compound	system	theory	remark	mean O-Ge ICOHP (added O bonded to 2 Ge, with at least one of those over 0.6 Å above it) [eV]	mean O-Ge bond order ICOBI (added O bonded to 2 Ge, with at least one of those over 0.6 Å above it)
Ge(111):Cl (1 ML Cl on the top Ge atoms) after adsorption of 14.4 O per nm²	1.25 nm² cell	r2SCAN+rVV10	a rebuilt layer, which a real surface needn't reach; from a provisional projection	-7.45	0.76